DFT results

Formula, Case, Method, Remark, Result
In1 P1, "phosphorus-site vacancy neighboring a beryllium-for-indium substitution, charge 0, atom: P with 1 Be at 2.14 Å and 3 In at 2.57 to 2.58 Å, 2.1 Å from the defect", PBEsol ΔSCF on r2SCAN geometries, "such values missed their lab check, which had only other elements; one k-point can split like atoms by about 0.3 eV", ΔE_B(P 2p) relative to the perfect crystal -0.09 eV
Cd1 Te1, "tellurium-site vacancy neighboring a phosphorus-for-tellurium substitution, charge +1, atom: P with 4 Cd at 2.46 to 2.54 Å, part of the defect", HSE06 ΔSCF on r2SCAN geometries, "such values missed their lab check, which had only other elements", P 2p core-level binding energy shift relative to substitutional P on the Te site in charge state -1 0.60 eV